DFT results

Se₂S (space group P1) (-3.6% (001) biaxial strain) was studied in TASK, where its CBM effective mass equals 0.51 m_e. PbMn₂STe₂ (space group Imm2) was studied in DFT-r2SCAN (remark: not the ground state), where its CBM effective mass equals 1.35 m_e. C₄₀H₂₄S₂ (space group P1̄) (at p = 3 GPa) was studied in rVV10, where its CBM effective mass equals 0.48 m_e. Within r²SCAN+D3(BJ), GaAlTe₃ (space group Cmc2₁) (remark: doubtful) is found to have a CBM effective mass of 0.27 m_e. Cs₃K₂AgSb₂ (space group R3̄m) (-2.4% (101̄0) biaxial strain) was studied in DFT-PBEsol, where its CBM effective mass equals 0.19 m_e. Within DFT-r2SCAN, Ir₂Sn₂SeS (space group Pc) (-2.4% (010) biaxial strain) is found to have a CBM effective mass of 1.91 m_e. chlorothiazide (C₇H₆ClN₃O₄S₂) (space group P1) (+1.5% biaxial strain parallel to (001), zero out-of-plane strain) was studied in HSE06+D3 (remark: doubtful), where its CBM effective mass equals 5.58 m_e. Within SCAN, GaAlAsSb (space group Pmc21) is found to have a CBM effective mass of 0.06 m_e. Within DFT-PBEsol, R-Nb₂O₅ (ε_[001] = +1.2%, uniaxial) is found to have a CBM effective mass of 0.66 m_e. Experimentally, Nb2O5 (α) has an electron mass of 4 m_e (oxygen-deficient, n-type, Seebeck effect). S (space group P21/c) (at 2 GPa) was studied in GLLB-SC (remark: doubtful), where its CBM effective mass equals 1.25 m_e. SrPb2Te2Se (space group Immm) was studied in DFT (LDA), where its CBM effective mass equals 0.18 m_e. KGaGeO4 (space group C2) was studied in DFT-r2SCAN, where its CBM effective mass equals 0.47 m_e.